Formula; Symmetry; Functional; Density of electronic states g(E) within roughly 0.4 eV on either side of the Fermi level [states/eV per atom]
HfMoCO; P3m1; WC; 0.429
Mg3Cu2Ag3; C222; r2SCAN; 0.266